First-principles data

formula  symmetry  case  theory  remark  result
unbroken Al-O bond near the interface between amorphous Al₂O₃ and a single WSe₂ layer  -  1.8 Å into the amorphous Al2O3 from interface 1, total charge 0, reaction: among the atoms of Al-O + H2, a step that breaks Al-O and H-H and forms Al-H, Al-O and O-H  r²SCAN+rVV10  one path at one site in one model; a more direct path may be much lower; not checked against measurements  saddle-point energy relative to the neutral site and H₂ at infinite separation 2.01 eV
pristine (101) facet of anatase TiO₂  -  C atom (bonded to 3 H and N; one of 2 alike) of intact adsorbed HNMe2, coverage 0.86 per nm²  r²SCAN ΔSCF on r²SCAN+rVV10 geometries  -  binding energy Eb of the carbon 1s level with respect to the vacuum level of the surface without adsorbates (calibrated to one measured line) 291.37 eV
cubic Sc₂O₃  Ia3̄, #206  N_O-Mg_Sc associate, in its lowest form at each charge  DD-r²SCAN  the supercell may bias an open shell's anisotropy; not checked against measurements  P_min (q = +1, EF at VBM), lowest principal value of the elastic dipole tensor Pij (P > 0 for expansion) -5.7 eV; second-largest principal value of the elastic dipole tensor Pij at q = +1 with the Fermi level at the valence band edge (positive sign for expansion) 3.6 eV; highest elastic dipole principal value for the defect with charge +1, Fermi level at the top of the valence band (expansion positive) 5.8 eV
AlH(CH₃)₂* → Al(CH₃)₂* + H* step on an Al₃Sc(111) slab with Al/Sc termination and 2.5 Me-amd per nm² already adsorbed  -  2.03 nm² cell, Me-amd: N,N'-dimethylacetamidinate  harmonic transition-state theory on r²SCAN+rVV10//rev-vdW-DF2  the same calculation in rev-vdW-DF2 missed its lab check on clean surfaces' barriers  log10 of the forward rate constant in s⁻¹ at 200 °C 12.9; log10 of the forward rate constant in s⁻¹ at 300 °C 12.9; log10 of the forward rate constant in s⁻¹ at 400 °C 12.9; 300 °C reverse rate constant per site at unit coverages, log10(k/s⁻¹) 9.9; base-10 logarithm of the reaction probability per incident gas molecule at 300 °C, if not blocked by the layer 0.0
Nb₂N  P3̄1m, #162  Os_Nb, rich limits set by the pure elements or spontaneous vacancies, ignoring other compounds  RPBE on r²SCAN geometries  not checked against measurements  dissolution energy of Os from bulk Os (Nb-rich) 2.56 eV; dissolution energy of Os from bulk Os (N-rich) 1.34 eV
wurtzite AlN  -  Ge_Al-Ge_Al associate, charge -1, spin 1/2, about Cs symmetry, nucleus: Al with 4 N at 1.85 to 1.89 Å, 5.0 Å from the atom with the most spin  DD-PBE0 on HSE06 geometries  this charge is never the stable one  quadrupole coupling constant CQ(²⁷Al) 1.46 MHz; net spin within the atom's Voronoi cell 0.003 electrons
a free-standing (100) film of 6 cation layers cut from non-polar orthorhombic (Pbcn) ZrO2  -  indexed on a 5.0 × 5.6 × 5.2 Å cell, with 1 HF taken up on each face per 29 Å² cell  one-shot HSE06 on r²SCAN+rVV10 orbitals and geometries  not checked against measurements  energy of the parent bulk crystal relative to the bulk monoclinic (P21/c) phase 108.6 meV per cation
diamond cubic Si  Fd-3m  S on Si's site, neutral  HSE06  rough, as its electronic state depends on the k-points; the force constants are rough  on-site force constant of S along the softest direction 4.4 eV/Å²; intermediate principal on-site spring constant k_mid of sulfur 4.4 eV/Å²; on-site IFC of S (stiffest axis) 6.9 eV/Å²
ZrSiO₄ in the amorphous state  -  one Kr atom, at one cell's bottleneck, in a ring of 5 Zr, 4 Si and 9 O atoms, centred 1.84 Å from the nearest atom of the undisturbed glass, closest contact Kr to O 2.63 Å  PBE0-D3(BJ) on r²SCAN+rVV10 geometries  not checked against measurements; a learned potential made the glass; bonds of the glass change  permeation barrier (highest point on the lowest-barrier path through the glass, relative to the free gas) 2.18 eV; Ea for diffusion (highest transition state on the easiest route through the glass vs. the most stable site) 1.64 eV
lithium-substituted bulk ZnO in the graphite-like hexagonal phase (sheets held planar, 8.33% of cations substituted, compensated by removing 4.17% of the oxygen)  -  stress-free, one quasi-random Zn44Li4O46 cell  r2SCAN  not checked against measurements  a-axis length 3.431 Å; c-axis lattice constant 4.405 Å
h-BN  -  Hᵢ-C_N associate, at the measured lattice, charge -1, spin 1/2, about C3v symmetry, nucleus: N with 3 B at 1.43 to 1.48 Å, 2.3 Å from the atom with the most spin, mean of 3 alike  HSE06  this charge is never the stable one  a_iso(¹⁴N) 3.64 MHz; ¹⁴N anisotropic hyperfine constant b (A∥ = a + 2b) 0.90 MHz; ¹⁴N NQCC -0.39 MHz; quadrupolar asymmetry parameter ηQ 0.49; net spin within the atom's Voronoi cell 0.018 electrons; Ns↑ − Ns↓ in the atom's PAW sphere 0.001 electrons
aqueous conversion of [Zr(C9H6NO)(OH)(H2O)4]²⁺ (distorted pentagonal bipyramidal, singlet, ligand bound by 1 phenolic O and 1 ring N) to [Zr(C9H7NO)(OH)2(H2O)4]²⁺ (pentagonal bipyramidal, singlet, ligand bound by 1 phenolic O, protonated at ring N)  -  balanced by liquid water; ligand, in any protonation state: 8-hydroxyquinolinate  LC-ωPBE-D3(BJ)/SMD//B3LYP-D4 with no outer waters  not checked against measurements  standard Gibbs free energy change at 25 °C 13.6 kJ/mol
3R-MoS2  R3m  Gd on Mo's site  HSE06  -  minimum Gd–S interatomic distance in charge state -1 2.61 Å; off-center displacement of Gd (charge state -1) 0.01 Å; minimum Gd–S interatomic distance in charge state -2 2.61 Å; off-center displacement of Gd (charge state -2) 0.01 Å; minimum Gd–S interatomic distance in charge state -3 2.61 Å; off-center displacement of Gd (charge state -3) 0.02 Å
monolayer boron phosphide on a polar monolayer of CuInP2Se6  -  2×2 on 1×1 cells, the polar layer strained to fit, the polar layer's dipole towards boron phosphide, which lies on its side with the Cu  optB86b-vdW  not checked against measurements  valence band edge referenced to the upper vacuum level -5.297 eV; CBM vs. vacuum (top surface) -4.458 eV
monoclinic HfO₂  -  Pd_Hf, charge +2, spin 1, about C1 symmetry, nucleus: O with 3 Hf at 2.16 to 2.22 Å, 2.61 Å from the atom with the most spin  PBEsol on HSE06 geometries  -  ¹⁷O isotropic hyperfine coupling constant -12.0 MHz; A_dip(¹⁷O) (A∥ = A_iso + 2A_dip) -42.3 MHz; oxygen-17 quadrupole coupling constant (QCC) -7.96 MHz; net spin within the atom's Voronoi cell 0.553 electrons
solution-phase reaction CH₃C(O)OOH + Si(OH)₃(SiH₂SiH₃) → CH₃COOH + Si(OH)₃(OSiH₂SiH₃) (solvent: water)  -  undissociated molecules at 1 mol/L in pure water, no explicit solvent  PBE0-D3(BJ)/SMD//B3LYP-D4  checked against only a few measurements  change in Gibbs energy on reaction at 25 °C -509.2 kJ/mol